Simulation summary

BeK2O2 (space group I4/mmm, No. 139) by GGA-PBEsol → static dielectric constant 6.7